DFT results

* VCrIr3Mn3 (P-6m2): HSE06 mean atomic volume 12.2 Å³/atom